First-principles data

When BaPb(OH)6 [P3, No. 143] is calculated with DFT-r2SCAN, the magnetic moment per atom is 0.00 μB per atom.